Calculated properties

amorphous InGaZnO4 of low density (5.24 g/cm³), O atom (bonded to 1 Ga and 2 Zn; 2.98 Å from the defect) at an O vacancy holding one H (charge -1; as H on metal; the missing O was bonded to 2 Ga and 1 Zn; nearest metals Ga at 1.7 Å, Ga at 1.8 Å, Zn at 3.1 Å, Zn at 3.3 Å and In at 3.4 Å)
functional: r2SCAN
remark: not checked against measurements; a learned potential made the glass; metals trap two of the electrons, and in HSE06 such forms are almost never as stable as charge +1; without the cell's charged background, about 0.2 eV higher per unit of positive charge; with the core hole its sign may differ
initial-state O 1s binding-energy shift (relative to its element's mean in the defect-free film): -0.17 eV
initial-state O 1s binding-energy shift (relative to the same atom without the defect): -0.03 eV

a-In–Ga–Zn–O with cation ratio In:Ga:Zn = 5:1:3, O atom (bonded to 2 In and 2 Zn; to 3 In and 2 Zn without the defect; 2.65 Å from the defect) at an O vacancy (charge 0; the missing O was bonded to 3 In; nearest metals In at 2.0 Å, Zn at 2.2 Å, In at 2.4 Å, In at 2.5 Å and In at 2.9 Å)
functional: r2SCAN
remark: not checked against measurements; a learned potential made the glass; the structure isn't a minimum in HSE06; it may ionize in a larger cell; with the core hole its sign may differ
initial-state O 1s binding-energy shift (relative to its element's mean in the defect-free film): -0.09 eV
initial-state O 1s binding-energy shift (relative to the same atom without the defect): 0.22 eV

a-In–Ga–Zn–O with cation ratio In:Ga:Zn = 2:1:2, O atom (bonded to 3 In and 1 Ga; 2.80 Å from the defect) at interstitial H (charge -1; as a hydroxyl; nearest metals Ga at 2.3 Å, In at 2.4 Å, In at 2.6 Å, Zn at 2.7 Å and In at 2.9 Å)
functional: r2SCAN
remark: not checked against measurements; a learned potential made the glass; metals trap two of the electrons, and in HSE06 such forms are almost never as stable as charge +1; without the cell's charged background, about 0.2 eV higher per unit of positive charge; with the core hole its sign may differ
initial-state O 1s binding-energy shift (relative to its element's mean in the defect-free film): -0.17 eV
initial-state O 1s binding-energy shift (relative to the same atom without the defect): -0.34 eV

amorphous Ga2O3, O atom (bonded to 3 Ga; 2.77 Å from the defect) (the lower in shift of 2 such) at an O vacancy holding one H (charge +1; as H on metal; the missing O was bonded to 4 Ga; nearest metals Ga at 1.8 Å, Ga at 2.1 Å, Ga at 2.2 Å, Ga at 2.3 Å and Ga at 3.4 Å)
functional: r2SCAN
remark: not checked against measurements; a learned potential made the glass; without the cell's charged background, about 0.2 eV higher per unit of positive charge; with the core hole its sign may differ
initial-state O 1s binding-energy shift (relative to its element's mean in the defect-free film): 0.04 eV
initial-state O 1s binding-energy shift (relative to the same atom without the defect): -0.02 eV

amorphous In-Zn oxide (In:Zn = 1:1), O atom (bonded to 4 In; 3.18 Å from the defect) at interstitial H (charge +1; as a hydroxyl; nearest metals In at 2.6 Å, Zn at 2.6 Å, In at 2.7 Å, In at 2.9 Å and In at 3.0 Å)
functional: r2SCAN
remark: not checked against measurements; a learned potential made the glass; includes a lasting rearrangement of the glass; without the cell's charged background, about 0.2 eV higher per unit of positive charge; with the core hole its sign may differ
initial-state O 1s binding-energy shift (relative to its element's mean in the defect-free film): 0.11 eV
initial-state O 1s binding-energy shift (relative to the same atom without the defect): 0.14 eV

amorphous In-Ga-Zn oxide (In:Ga:Zn = 4:2:3), O atom (bonded to 2 In, 1 Ga and 1 Zn; 3.15 Å from the defect) at interstitial H (charge -1; as a hydroxyl; nearest metals In at 2.6 Å, In at 2.7 Å, In at 3.0 Å, Zn at 3.0 Å and In at 3.2 Å)
functional: r2SCAN
remark: not checked against measurements; a learned potential made the glass; metals trap two of the electrons, and in HSE06 such forms are almost never as stable as charge +1; without the cell's charged background, about 0.2 eV higher per unit of positive charge; with the core hole its sign may differ
initial-state O 1s binding-energy shift (relative to its element's mean in the defect-free film): 0.04 eV
initial-state O 1s binding-energy shift (relative to the same atom without the defect): 0.16 eV

a-In–Ga–Zn–O with cation ratio In:Ga:Zn = 1:1:2, O atom (bonded to 1 In and 3 Zn; 3.54 Å from the defect) at an O vacancy (charge +2; the missing O was bonded to 1 In, 1 Ga and 2 Zn; nearest metals Zn at 2.4 Å, In at 2.4 Å, Zn at 2.6 Å, Ga at 2.8 Å and Ga at 3.6 Å)
functional: r2SCAN
remark: not checked against measurements; a learned potential made the glass; includes a lasting rearrangement of the glass; without the cell's charged background, about 0.2 eV higher per unit of positive charge; with the core hole its sign may differ
initial-state O 1s binding-energy shift (relative to its element's mean in the defect-free film): 0.55 eV
initial-state O 1s binding-energy shift (relative to the same atom without the defect): 0.17 eV

a-In–Ga–Zn–O with cation ratio In:Ga:Zn = 1:2:1, O atom (of a hydroxyl; neighbours Zn at 1.92 Å (which has 4 O), Zn at 1.99 Å (5 O); H at 0.964 Å; 0.96 Å from the defect) at interstitial H (charge +1; as a hydroxyl; nearest metals Zn at 2.4 Å, Zn at 2.5 Å, Zn at 2.7 Å, Ga at 3.1 Å and Ga at 3.1 Å)
functional: r2SCAN
remark: not checked against measurements; a learned potential made the glass; without the cell's charged background, about 0.2 eV higher per unit of positive charge; with the core hole its sign may differ
initial-state O 1s binding-energy shift (relative to its element's mean in the defect-free film): 0.48 eV
initial-state O 1s binding-energy shift (relative to the same atom without the defect): 0.73 eV

a-In–Ga–Zn–O with cation ratio In:Ga:Zn = 3:1:1, O atom (bonded to 4 In; 3.80 Å from the defect) at interstitial H (charge -1; as a hydroxyl; nearest metals In at 2.4 Å, In at 2.5 Å, In at 2.9 Å, Ga at 2.9 Å and Ga at 3.3 Å)
functional: r2SCAN
remark: not checked against measurements; a learned potential made the glass; metals trap two of the electrons, and in HSE06 such forms are almost never as stable as charge +1; without the cell's charged background, about 0.2 eV higher per unit of positive charge; with the core hole its sign may differ
initial-state O 1s binding-energy shift (relative to its element's mean in the defect-free film): 0.10 eV
initial-state O 1s binding-energy shift (relative to the same atom without the defect): -0.15 eV

amorphous In-Ga-Zn oxide (In:Ga:Zn = 1:4:1), O atom (bonded to 2 Ga and 1 Zn; 3.47 Å from the defect) at an O vacancy holding one H (charge -1; as H on metal; the missing O was bonded to 3 Ga; nearest metals Ga at 1.8 Å, Ga at 2.2 Å, Ga at 2.4 Å, Ga at 2.8 Å and Zn at 3.2 Å)
functional: r2SCAN
remark: not checked against measurements; a learned potential made the glass; it may ionize in a larger cell; metals trap two of the electrons, and in HSE06 such forms are almost never as stable as charge +1; without the cell's charged background, about 0.2 eV higher per unit of positive charge; with the core hole its sign may differ
initial-state O 1s binding-energy shift (relative to its element's mean in the defect-free film): -0.42 eV
initial-state O 1s binding-energy shift (relative to the same atom without the defect): -0.05 eV

amorphous In-Ga oxide (In:Ga = 1:5), O atom (bonded to 2 In and 2 Ga; 3.28 Å from the defect) at an O vacancy holding one H (charge +1; as H on metal; the missing O was bonded to 1 In and 3 Ga; nearest metals Ga at 2.0 Å, In at 2.3 Å, Ga at 2.4 Å, Ga at 2.9 Å and In at 3.6 Å)
functional: r2SCAN
remark: not checked against measurements; a learned potential made the glass; without the cell's charged background, about 0.2 eV higher per unit of positive charge; with the core hole its sign may differ
initial-state O 1s binding-energy shift (relative to its element's mean in the defect-free film): 0.33 eV
initial-state O 1s binding-energy shift (relative to the same atom without the defect): 0.15 eV

amorphous In-Ga-Zn oxide (In:Ga:Zn = 2:1:1), O atom (bonded to 2 In and 2 Zn; 2.66 Å from the defect) at an O vacancy holding one H (charge +1; as H on metal; the missing O was bonded to 3 In and 1 Zn; nearest metals Zn at 1.9 Å, In at 2.2 Å, In at 2.4 Å, In at 2.6 Å and In at 3.5 Å)
functional: r2SCAN
remark: not checked against measurements; a learned potential made the glass; without the cell's charged background, about 0.2 eV higher per unit of positive charge; with the core hole its sign may differ
initial-state O 1s binding-energy shift (relative to its element's mean in the defect-free film): 0.71 eV
initial-state O 1s binding-energy shift (relative to the same atom without the defect): 0.04 eV